Computed values

bare RuAl(110), surface Ru atom (bonded to 6 Al and 4 Ru, and to Cl of the adsorbate; level with the adsorbate-free surface's top heavy atom; one of 3 alike) beside reacted WOCl4 (split into Cl3OW (on Al and Ru) and Cl (on Al and Ru)), coverage 1.00 per nm²
functional: PBEsol ΔSCF on r2SCAN+rVV10 geometries
remark: its lab check passed, but had no case like this; other products may be lower
ΔE_B(Ru 3d5/2) relative to the substrate line: -0.04 eV

clean (0001) surface of ruthenium, Ru atom (bonded to 8 C, and to 3 Ru of the surface) of intact adsorbed RuCp2, θ = 0.99 nm⁻²
functional: RPBE ΔSCF on r2SCAN+rVV10 geometries
remark: not checked against measurements; partly dissociated, with a bond stretched by over 18%; at best metastable, as a reacted form is lower; less sure for a transition metal in a compound
core-level Ru 3d5/2 binding-energy shift (relative to Ru bonded to 10 C in gaseous RuCp2, after adding the adsorbate-free surface's work function): -0.84 eV

bare Pt(111), Ru atom (in C10H9Ru; bonded to 10 C, and to Pt of the surface) of the adsorbed product of the step RuCp2 → C10H9Ru* + H* (RuCp2 dissociates at a C-H bond of a ring), coverage 0.94 per nm²
functional: r2SCAN ΔSCF on r2SCAN+rVV10 geometries
remark: not checked against measurements; the program warned about the relaxation's electronic state; the product may have lower forms; less sure for a transition metal in a compound
core-level Ru 3d5/2 binding-energy shift (relative to Ru bonded to 10 C in gaseous RuCp2, after adding the adsorbate-free surface's work function): 0.42 eV
initial-state part of the Ru 3d5/2 shift (relative to Ru bonded to 10 C in gaseous RuCp2, after adding the adsorbate-free surface's work function): 3.10 eV
final-state (screening) part of the Ru 3d5/2 shift (relative to Ru bonded to 10 C in gaseous RuCp2, after adding the adsorbate-free surface's work function): -2.68 eV

am-SiO2 with a surface OH concentration of 4.1 per nm², Ru atom (in a molecule with no bond to the surface; bonded to 10 C) of intact adsorbed RuCp2, θ = 0.69 nm⁻²
functional: HSE06 ΔSCF on r2SCAN+rVV10 geometries
remark: not checked against measurements; one small patch, and a learned potential made the glass; the surface is metastable, as it has a lower form; less sure for a transition metal in a compound
core-level Ru 3d5/2 binding-energy shift (relative to Ru bonded to 10 C in gaseous RuCp2): 0.26 eV